DFT results

According to harmonic transition-state theory on r²SCAN+rVV10//rev-vdW-DF2, the reaction Ru(PhEt)* + O* → Ru(cyclo[C(CH2CH2)CHCHCHCHCH])* + OH* on Ru(10-15) (PhEt: ethylbenzene) (remark: the same calculation in rev-vdW-DF2 missed its lab check on barriers; an adsorbate's ring lies on the surface, and has nearly left its metal) has a log10 of the forward rate constant in s⁻¹ (200 °C, per site at unit coverages) of -7.0, a log10 of the forward rate constant in s⁻¹ (300 °C, per site at unit coverages) of -3.6 and a log10 of the forward rate constant in s⁻¹ (400 °C, per site at unit coverages) of -1.2. According to harmonic transition-state theory on rev-vdW-DF2, the reaction CH3OH* → CH3* + OH* on Mo(110) precovered with 1.7 C6H6 per nm² (1.75 nm² cell) (remark: this method missed its lab check on clean surfaces' barriers; the program warned about an electronic state) has a log10 of the forward rate constant in s⁻¹ (200 °C) of 4.6, a log10 of the forward rate constant in s⁻¹ (300 °C) of 6.2, a log10 of the forward rate constant in s⁻¹ (400 °C) of 7.4 and a log10 of the backward rate constant in s⁻¹ (300 °C, per site at unit coverages) of -10.5. At the harmonic transition-state theory on RPBE//rev-vdW-DF2 level, the bond scission of adsorbed CF3CO that gives CCF3* and O* on iridium (100) shows a log10 of the forward rate constant in s⁻¹ (200 °C) of 6.8, a log10 of the forward rate constant in s⁻¹ (300 °C) of 7.9, a log10 of the forward rate constant in s⁻¹ (400 °C) of 8.7 and a log10 of the backward rate constant in s⁻¹ (300 °C, per site at unit coverages) of 4.9. At the harmonic transition-state theory on rev-vdW-DF2 level, the reaction BH2N(C(CH3)(NCH3))(CH3)* → BHN(C(CH3)(NCH3))(CH3)* + H* on Rh(111) (remark: this method missed its lab check on barriers; a lower, chelated state may have been missed) shows a log10 of the forward rate constant in s⁻¹ (200 °C) of 13.0, a log10 of the forward rate constant in s⁻¹ (300 °C) of 13.1 and a log10 of the forward rate constant in s⁻¹ (400 °C) of 13.1.